Simulation summary

* MgCo4Ga3(11-20) surface [R-3m, rhombohedral], 8.1 Å film: HSE06 (remark: doubtful: it includes the strain energy of another functional's geometry) surface energy γ 2.08 J/m^2
* ScGeSe(1 0 0) surface [P4/nmm, tetragonal], 11.0 Å film: rev-vdW-DF2 (remark: doubtful: it includes the strain energy of another functional's geometry) surface energy γ 1.20 J/m^2
* LaSnO(1 0 0) surface [P4/nmm, tetragonal], 8.1 Å film: HSEsol (remark: doubtful: it includes the strain energy of another functional's geometry) surface energy γ 0.68 J/m^2
* monteponite (cadmium monoxide), (0 0 1) face, 11.8 Å film: SevenNet-0 (machine-learned potential) surface energy γ 0.52 J/m^2 [lab value: CdO (Fm-3m): mean surface energy = 0.5 J/m² (rough surface enthalpy from heat of dissolution of powder, heat of solution calorimetry)]
* WAlN2(11-20) surface [P3m1, trigonal], 4.5 Å film: HSE06 (remark: doubtful: it includes the strain energy of another functional's geometry) surface energy γ 1.77 J/m^2
* PbB2Se4(1 0 0) surface [I422, tetragonal], 14.8 Å film: LDA (remark: doubtful: it includes the strain energy of another functional's geometry) surface energy γ 0.33 J/m^2
* Ca3Mg2Ga(1 0 0) surface [Cmmm, orthorhombic], 8.0 Å film: r2SCAN+SOC (remark: doubtful: it includes the strain energy of another functional's geometry) surface energy γ 0.67 J/m^2
* Mg2AuAg(1 1 0) surface [Fm-3m, cubic], 11.5 Å film: r2SCAN surface energy γ 0.94 J/m^2
* Ca5Zn4Ge(1 1 0) surface [P4/mmm, tetragonal], 7.6 Å film: HSE06 (remark: doubtful: it includes the strain energy of another functional's geometry) surface energy γ 0.70 J/m^2
* orthorhombic UB2C(0 0 1) surface, 4.1 Å film: r2SCAN surface energy γ 3.10 J/m^2
* Ta2Mo(1 1 0) surface [I4/mmm, tetragonal], 6.8 Å film: rMS-RPBEl (remark: doubtful: it includes the strain energy of another functional's geometry) surface energy γ 2.75 J/m^2
* Ta4Mo [I4/m], (100) surface, 10.9 Å film: PET-OMAD-S (machine-learned potential) surface energy γ 3.10 J/m^2